DFT results

At the r2SCAN+rVV10 level, Sn2BiNbO6 (Pmm2) (remark: doubtful) shows a hole eff. mass (directional harmonic avg.) of 0.831 m₀.

According to DFT-PBEsol, InGaPAs (P-4m2) (+0.75% biaxial strain in the (001) plane) has a hole eff. mass (directional harmonic avg.) of 0.071 m₀, an E_strain of 0.773 meV/atom and an avg. in-plane stress (+ = tension) of 0.731 GPa.